We ran DFT-LDA on In5Hf in Cmmm, No. 65 (remark: doubtful: it includes the strain energy of another functional's geometry) and found that its formation energy is 0.0 eV atom⁻¹.